Calculated properties

- Sc₅BiTe₄ [Immm]: DFT-r2SCAN density of states within about 0.2 eV of the Fermi level 0.677 states/eV per atom
- Sc2BiO2 [I4/mmm], (101) surface, 7.0 Å film: DFT-PBEsol (remark: doubtful) density of states within about 0.2 eV of the Fermi level 0.204 states/eV per atom
- Mg3NiIn3Ge2 [P-62m], (10-10) surface, 18.8 Å film: DFT-HSE06 density of states within about 0.2 eV of the Fermi level 0.245 states/eV per atom
- Ni₆Zn₂N, thin film exposing the (111) face, about 12 Å thick (on the ordered crystal's own axes), with Co for the outermost Ni: DFT-r2SCAN density of states within about 0.2 eV of the Fermi level 0.472 states/eV per atom, spin polarisation near the Fermi level 5.38 %, largest spin moment on one atom 1.701 μB
- TiNbSb (001) surface [P4/nmm], 17.6 Å film: vdW-DF3-opt2 density of states within about 0.2 eV of the Fermi level 0.888 states/eV per atom
- NpRh₂Ge₂ [I4/mmm]: DFT-r2SCAN density of states within about 0.2 eV of the Fermi level 0.485 states/eV per atom, spin polarisation near the Fermi level 14.60 %, largest spin moment on one atom 3.862 μB
- TiCoSi₄ [R3̄m]: SCAN+rVV10 density of states within about 0.2 eV of the Fermi level 0.290 states/eV per atom
- LaAgZn2 [Pnma], (001) surface, 15.3 Å film: BLYP density of states within about 0.2 eV of the Fermi level 0.761 states/eV per atom
- Mo₄C₃ (112̄0) surface [R3m], 6.0 Å film: HSE12 density of states within about 0.2 eV of the Fermi level 0.323 states/eV per atom
- Sc₃TaNb₂C₆ (010) surface [C2/m], 14.3 Å film: DFT-PBEsol density of states within about 0.2 eV of the Fermi level 0.255 states/eV per atom
- MgPt2Zn2Ga2 [R-3m]: DFT-HSE06 density of states within about 0.2 eV of the Fermi level 0.200 states/eV per atom
- Ca₂AlF₈ (100) surface [C2/m], 8.8 Å film: DFT-PBEsol density of states within about 0.2 eV of the Fermi level 0.937 states/eV per atom
- TiPo (101̄0) surface [P6₃/mmc], 6.5 Å film: DFT-r2SCAN density of states within about 0.2 eV of the Fermi level 0.894 states/eV per atom
- La₃Pd₂CuAl₃ (101̄0) surface [P6̄2m], 6.3 Å film: r²SCAN+SOC density of states within about 0.2 eV of the Fermi level 0.602 states/eV per atom
- BaPtZn3 [Cmc21], (010) surface, 12.0 Å film: r²SCAN+SOC density of states within about 0.2 eV of the Fermi level 0.468 states/eV per atom
- NiCu₆ (001) surface [C2/m], 7.5 Å film: DFT-r2SCAN density of states within about 0.2 eV of the Fermi level 0.407 states/eV per atom
- In₃Se (101̄0) surface [R3̄m], 5.7 Å film: DFT-HSE06 density of states within about 0.2 eV of the Fermi level 0.261 states/eV per atom
- Hf₅AlPb₂ (101) surface [I4/mcm], 9.8 Å film: DFT-HSE06 density of states within about 0.2 eV of the Fermi level 0.667 states/eV per atom
- ScTi₃ (001) surface [Pmmn], 10.4 Å film: DFT (LDA) density of states within about 0.2 eV of the Fermi level 1.577 states/eV per atom
- PtNiF₂ [R3̄m]: optB86b-vdW density of states within about 0.2 eV of the Fermi level 0.588 states/eV per atom, mean Fermi velocity 3.556 10⁵ m/s, spin polarisation near the Fermi level 0.90 %, largest spin moment on one atom 1.611 μB
- TaMo₂S₆ [Cm], atomically thin sheet, 2 layers: HISS density of states within about 0.2 eV of the Fermi level 0.194 states/eV per atom
- CaZn₂AlSi (100) surface [I4̄m2], 4.0 Å film: rev-vdW-DF2 (remark: doubtful) density of states within about 0.2 eV of the Fermi level 0.661 states/eV per atom
- NbTi₂Sn₂S₁₀ [C2/m], atomically thin sheet, 1 layer: HSE06+D3(BJ) density of states within about 0.2 eV of the Fermi level 0.109 states/eV per atom
- TaMo [C2/m], (100) surface, 15.9 Å film: DFT-PBEsol (remark: doubtful) density of states within about 0.2 eV of the Fermi level 0.704 states/eV per atom
- Ba₂Sr₄Bi₃O₂ (101) surface [I4/mmm], 9.9 Å film: DFT-HSE06 density of states within about 0.2 eV of the Fermi level 0.585 states/eV per atom
- CaNi₄Si₆ (001) surface [I4̄2m], 12.6 Å film: DFT-r2SCAN density of states within about 0.2 eV of the Fermi level 0.323 states/eV per atom
- Y₃C₂ (112̄0) surface [R3̄m], 9.0 Å film: DFT-HSE06 density of states within about 0.2 eV of the Fermi level 0.238 states/eV per atom
- V₂Pt (001) surface [Fmmm], 5.9 Å film: MGGAC density of states within about 0.2 eV of the Fermi level 1.254 states/eV per atom
- SrCaAuAl (110) surface [Amm2], 9.4 Å film: DFT-r2SCAN density of states within about 0.2 eV of the Fermi level 0.753 states/eV per atom
- BaCuSi (100) surface [P4/nmm], 8.3 Å film: r²SCAN+SOC (remark: doubtful) density of states within about 0.2 eV of the Fermi level 0.374 states/eV per atom
- Ta2V2CN3 [P3m1], (11-20) surface, 4.7 Å film: HSE12 density of states within about 0.2 eV of the Fermi level 0.158 states/eV per atom
- Ag₉Cu (110) surface [Pmmm], 4.6 Å film: DFT (LDA) density of states within about 0.2 eV of the Fermi level 0.286 states/eV per atom